First-principles data

At the PBEsol level, Ti₂PdZn in I4/mmm, no. 139 shows a DOS within ~0.4 eV of EF of 1.097 states/eV per atom.
According to r²SCAN, the point defect v_V× in Nb₂VMo in F-43m, no. 216 (supercell of 32 atoms) has a DOS within ~0.4 eV of EF of 1.074 states/eV per atom.
At the r²SCAN level, the point defect Zr_Ti in Ti₂In₅ in P4/mbm, no. 127 (with 12.5% zirconium) shows a DOS within ~0.4 eV of EF of 0.619 states/eV per atom.
At the r2SCAN+SOC level, the point defect Ge_Sb in Y₄As₃Sb in Cmmm, no. 65 (1 in every 4 substituted) shows a DOS within ~0.4 eV of EF of 0.181 states/eV per atom.
According to r2SCAN+rVV10, the point defect Pt_Ni (6-fold site) in Ni₂AuSe₃ in P-3m1, no. 164 (1 in every 12 substituted) has a DOS within ~0.4 eV of EF of 0.321 states/eV per atom.
According to rVV10, Se substituting for Te (6-fold site) in hexagonal Sb2Te in P-3m1 (1 in 12) (remark: doubtful) has a DOS within ~0.4 eV of EF of 0.162 states/eV per atom.
At the r²SCAN level, a neutral Sn vacancy (site 2 of 2) in Ni3Ag3Sn2 in Pmm2 (32-atom cell) shows a DOS within ~0.4 eV of EF of 0.622 states/eV per atom.
At the HSE06 level, the point defect Au_Mg (site 3 of 3) in Mg₉In₄ in I4/m, no. 87 (1 in every 27 substituted) shows a DOS within ~0.4 eV of EF of 0.337 states/eV per atom.
At the PBEsol level, VMo₃B₄ in Pm, no. 6 shows a DOS within ~0.4 eV of EF of 0.506 states/eV per atom.
At the MS-B86bl level, 2H-niobium disulfide in P6₃/mmc, no. 194 shows a DOS within ~0.4 eV of EF of 0.709 states/eV per atom.
According to BLYP, MoPd₅ in Cmmm, no. 65 has a DOS within ~0.4 eV of EF of 0.946 states/eV per atom.
According to r²SCAN, the point defect V_Rh× in SrRhGeSi₂ in I4mm, no. 107 (supercell of 25 atoms) has a DOS within ~0.4 eV of EF of 0.351 states/eV per atom.